Computed values

| crystal | system | method | remark | result |
|---|---|---|---|---|
| 6-atom aluminum cluster adsorbed on the α-cristobalite SiO2(101) surface bearing 2.4 trimethylsiloxy and 2.4 OH groups per nm² | most stable cluster geometry obtained, surface reaction not included | rev-vdW-DF2 | the same calculation in r2SCAN+rVV10 missed its lab check; may include a change of the surface itself; an atom lies within the surface; includes the cost of raising sunken adatoms to the surface; rests on an intact structure that is metastable against reacting with the surface | energy released per atom when isolated adatoms aggregate into the cluster (positive if exothermic) 1.19 eV; binding energy of one atom to the rest of the adsorbed cluster, relative to an isolated adatom (positive if bound) 1.83 eV |
| Mn5 on S-deficient monolayer MoS2 (freestanding, one S vacancy per 16 top S sites) | most stable cluster geometry obtained, surface reaction not included | DFT-PBEsol | the same calculation in r2SCAN+rVV10 missed its lab check; each separated part has a vacancy of its own; rests on an intact structure that is metastable against reacting with the surface | energy released per atom when isolated adatoms aggregate into the cluster (positive if exothermic) -0.74 eV; binding energy of one atom to the rest of the adsorbed cluster, relative to an isolated adatom (positive if bound) -0.79 eV; ΔE of fission into supported clusters of size 3 and 2 0.62 eV |
| 4-atom tin cluster adsorbed on the hydrogen-passivated 4H-SiC(0001) surface (one H per outermost Si) | most stable cluster geometry obtained, surface reaction not included | rev-vdW-DF2 | the same calculation in r2SCAN+rVV10 missed its lab check; a cluster changed between flat and heaped in this method | energy released per atom when isolated adatoms aggregate into the cluster (positive if exothermic) 1.94 eV; binding energy of one atom to the rest of the adsorbed cluster, relative to an isolated adatom (positive if bound) 3.25 eV; ΔE of fission into supported clusters of size 2 and 2 3.79 eV |
| 4-atom zinc cluster supported on monolayer PtSe2 in the 1T phase | most stable cluster geometry obtained, surface reaction not included | rev-vdW-DF2 | the same calculation in r2SCAN+rVV10 missed its lab check; the flat form isn't level | energy released per atom when isolated adatoms aggregate into the cluster (positive if exothermic) 0.17 eV; binding energy of one atom to the rest of the adsorbed cluster, relative to an isolated adatom (positive if bound) 0.33 eV; E_f/atom, referenced to the bulk metal 0.74 eV; mean adsorption energy per atom relative to free atoms (positive = exothermic) 0.36 eV; ΔE of fission into supported clusters of size 2 and 2 0.38 eV |
| Fe_5/TiC(100) (clean surface) | most stable cluster geometry obtained, surface reaction not included | RPBE | the same calculation in r2SCAN+rVV10 missed its lab check | energy released per atom when isolated adatoms aggregate into the cluster (positive if exothermic) 0.81 eV; binding energy of one atom to the rest of the adsorbed cluster, relative to an isolated adatom (positive if bound) 0.92 eV; E_f/atom, referenced to the bulk metal 0.87 eV; mean adsorption energy per atom relative to free atoms (positive = exothermic) 3.40 eV; ΔE of fission into supported clusters of size 3 and 2 2.03 eV |
| Mn_4 cluster supported on a MoTe2 monolayer | most stable cluster geometry obtained, surface reaction not included | r2SCAN+rVV10 | this method missed its lab check; an atom lies within the surface; includes the cost of raising sunken adatoms to the surface; rests on an intact structure that is metastable against reacting with the surface | energy released per atom when isolated adatoms aggregate into the cluster (positive if exothermic) -0.83 eV; binding energy of one atom to the rest of the adsorbed cluster, relative to an isolated adatom (positive if bound) -0.32 eV |
| Ni_2 on Si(111):CH3, one CH3 per outermost Si atom | most stable cluster geometry obtained, surface reaction not included | DFT-PBEsol | the same calculation in r2SCAN+rVV10 missed its lab check; an atom lies within the surface; may include a change of the surface itself; the lowest form lies wholly beneath the top layer; a much lower form may have been missed; the flat form isn't level | energy released per atom when isolated adatoms aggregate into the cluster (positive if exothermic) 0.05 eV; binding energy of one atom to the rest of the adsorbed cluster, relative to an isolated adatom (positive if bound) 0.09 eV; E_f/atom, referenced to the bulk metal 0.45 eV; mean adsorption energy per atom relative to free atoms (positive = exothermic) 5.01 eV |
| Ru_3 supported on the 0.5 ML (2×1) phase of O chemisorbed in the threefold hollows of W(110) | lowest-energy configuration found, surface reaction allowed | DFT-PBEsol | the same calculation in r2SCAN+rVV10 missed its lab check; may include a change of the surface itself; it reacts with the surface, and a lower structure may well be missing | energy released per atom when isolated adatoms aggregate into the cluster (positive if exothermic) 0.25 eV |